{"compound": "[Cr(SO4)(OH)(H2O)4](aq)", "system": "octahedral, quartet, ligand bound by 1 sulfuryl O; ligand, in any protonation state: sulfate", "method": "B3LYP-D4/C-PCM with no outer waters", "d(Cr–O_sulfuryl) [Å]": 1.960, "Cr–O(hydroxide) bond distance [Å]": 1.868, "distance from Cr to the nearest coordinated water oxygen [Å]": 2.030, "longest Cr–OH2 bond length [Å]": 2.076}